Simulation summary

## W2MoS5Te (Cm, #8), neutral vacancy on the sulfur sublattice (site 1 of 5), 27-atom cell
r2SCAN+D3(BJ) results
average outward breathing displacement of the defect's nearest neighbours: -0.021 Å
displacement d_max of the most displaced host atom: 0.082 Å